Computed values

We ran r²SCAN+rVV10 on Ca4Y7PbO16 [C2] (middle pair) (remark: doubtful) and found that its calculated largest eigenvalue gap in the neighborhood of the Fermi level is 1.990 eV.

We ran HSE06 on neutral Hg on the Zn site (HgZn) (site 2 of 2) in Zn₂Hg₃MgS₆ [Cm] (supercell size: 36 atoms) and found that its calculated largest eigenvalue gap in the neighborhood of the Fermi level is 1.632 eV and its calculated energy separation between the highest filled and lowest empty states is 1.632 eV.

When a neutral missing La atom (VLa) in AuLaBaTe₃ [Cmcm] (supercell size: 36 atoms) is calculated with PBEsol, the calculated largest eigenvalue gap in the neighborhood of the Fermi level is 0.672 eV and the calculated energy separation between the highest filled and lowest empty states is 0.000 eV.

We ran r²SCAN+D3(BJ) on Zn at the Al position (ZnAl) (next to 1 In and 3 Se) in AlGa₂InSe₄ [P3m1] (substitution level 1/6) and found that its calculated largest eigenvalue gap in the neighborhood of the Fermi level is 1.023 eV and its calculated energy separation between the highest filled and lowest empty states is 0.000 eV.